Within r²SCAN+SOC, chalcopyrite magnesium silicon nitride is found to have a heat of formation of -1.3 eV per atom.
baddeleyite-type NbNO in P21/c was studied in LDA (remark: doubtful: it includes the strain energy of another functional's geometry), where its heat of formation equals -2.2 eV per atom.
Within r2SCAN, Ba3SrCo4O12 in Pm (remark: doubtful: it includes the strain energy of another functional's geometry) is found to have a heat of formation of -2.0 eV per atom.
manganese nickel arsenide (MnNiAs) in F-43m was studied in LDA (remark: doubtful: it includes the strain energy of another functional's geometry), where its heat of formation equals 0.0 eV per atom.